Within r2SCAN+rVV10, a (1 0 1)-oriented surface of KTlBr4 (Pnna) is found to have a surface energy σ of 0.18 J/m2. The (201) surface of TcRu3 (Pmmn) was studied in r²SCAN, where its surface energy σ equals 3.10 J/m2. A (0 1 1)-oriented surface of VMo (Imma) was studied in r²SCAN, where its surface energy σ equals 3.18 J/m2. Within r²SCAN, a (01-12)-oriented surface of ordered CdCr2Te0.5S3.5 (R3m) is found to have a surface energy σ of 0.71 J/m2. Within r²SCAN, a (1 2 1)-oriented surface of CaMoO3 (Pnma) is found to have a surface energy σ of 1.41 J/m2. Within r²SCAN, the (10-12) surface of Sc3SiB4 (P-6m2) is found to have a surface energy σ of 1.92 J/m2. Within GGA-PBEsol, a (10-12)-oriented surface of Ti2Cr2AlC3 (P63/mmc) is found to have a surface energy σ of 2.34 J/m2. A (1 0 2)-oriented surface of TiMnH (Pmma) was studied in r²SCAN, where its surface energy σ equals 1.71 J/m2. The (011) surface of Nb3Mn3ZnSi2 (Pnma) was studied in r²SCAN, where its surface energy σ equals 2.14 J/m2. The (001) surface of V4BeC4 (I4/m) was studied in GGA-PBEsol, where its surface energy σ equals 1.98 J/m2. A (1 1 -1)-oriented surface of Ba2Sr2MnFeTaWO12 (Cc) was studied in r²SCAN, where its surface energy σ equals 0.98 J/m2. A (1 1 4)-oriented surface of iron disulfide (I-42d) was studied in r2SCAN+rVV10, where its surface energy σ equals 0.20 J/m2.